1. lutetium-doped HfO2 in the polar Pca2_1 phase, Lu on 6.25% of cation sites with compensating V_O on 1.56% of O sites, (111) film, +2% biaxial strain, Hf30Lu2O63 SQS cell, single domain, axis 1 = long axis, axis 3 ∥ P (fluorite reference): PBEsol (remark: not checked against measurements) piezoelectric charge constant d33,f of a clamped film, perpendicular to the film plane 0.27 pm/V
2. polar orthorhombic (Pca21) ZrO2 with Al on 12.5% of the cation sites and compensating vacancies on 3.12% of the O sites, with the dopants filling adjacent cation planes in turn, normal to the polar phase's c axis, stress-free, Zr28Al4O62 cell, single domain, axis 1 the long one and 3 along the polarization as counted from fluorite: LDA (remark: not checked against measurements) clamped-film piezoelectric coefficient d33,f along c -3.22 pm/V